Computed values

According to r2SCAN+rVV10, SiCl$_{4}$ on Si(100)-(2×1) with each dimer atom capped by a single Br (not dissociated, surface concentration 0.85E14 cm-2) has a shortest nonbonded distance from adsorbate Cl to surface Br of 3.69 Å and a largest change in Si-Cl bond length on adsorption of 0.004 Å.